Crystal; Symmetry; Case; Functional; Remark; E_f [eV]
Ti₃PtSe₆; #148; neutral platinum-on-selenium antisite, 30-atom host supercell, chemical potentials taken from the elemental phases; r2SCAN; -; 1.5
Ir₂CuAl₄; #166; neutral aluminum-site vacancy (10-fold site), 49-atom host supercell, chemical potentials taken from the elemental phases; r2SCAN; -; 2.0
GaAl2P3; P3m1; neutral P vacancy (next to 3 Al and 1 Ga), 24-atom cell, from the pure elements; SevenNet-0+D3(BJ) (machine-learned potential); -; 3.4
Ga4Al4N7P; Cm; neutral Ga vacancy (site 2 of 4), 32-atom cell, from the pure elements; HSE06; doubtful: it includes the strain energy of another functional's geometry; 6.3
NbOBrI₂; #5; neutral bromine-site vacancy, 30-atom host supercell, chemical potentials taken from the elemental phases; rVV10; -; 2.6
Ca2CdSbBi; Cmc21; neutral Cd vacancy, 30-atom cell, from the pure elements; GAM; doubtful: it includes the strain energy of another functional's geometry; 0.4
InGa₇As₈; #6; neutral arsenic-site vacancy (site 8 of 8), 32-atom host supercell, chemical potentials taken from the elemental phases; PBEsol; -; 3.0
Na2SrSnCl6; R3; neutral Sr-on-Na antisite (site 1 of 2), 30-atom cell, from the pure elements; PET-OMat-S (machine-learned potential); -; -0.7
Ag₄Cu; #139; neutral silver-on-copper antisite, supercell size: 25 atoms, chemical potential limit: Cu-rich; BEEF-vdW; -; -0.1
Rb2TaSCl5; I4mm; neutral Rb vacancy, 36-atom cell, from the pure elements; HSE06; doubtful: it includes the strain energy of another functional's geometry; 5.5
Cu5Si; P-62m; neutral Si vacancy, 36-atom cell, Si-rich; r2SCAN; -; 1.4
Mo₂IrRh₅; #38; neutral molybdenum-on-rhodium antisite (site 2 of 3), 32-atom host supercell, chemical potentials taken from the elemental phases; MACE-MPA-0 (machine-learned potential); -; 0.2
CaB₂N₄H₁₆; #12; neutral boron-on-nitrogen antisite, 69-atom host supercell, chemical potentials taken from the elemental phases; SCAN+rVV10; doubtful: it includes the strain energy of another functional's geometry; 0.2
Pt₃Ni₃Ge₄; #38; neutral nickel-site vacancy (9-fold site), 30-atom host supercell, chemical potentials taken from the elemental phases; PBEsol; -; 0.9
Hf5Se7Te3; P3m1; neutral Te vacancy (site 1 of 3), 45-atom cell, from the pure elements; rVV10; -; 2.6
MgNiF₅; #15; neutral interstitial oxygen, 28-atom host supercell, chemical potentials taken from the elemental phases; GAM; "not the ground state; doubtful: it includes the strain energy of another functional's geometry"; 2.6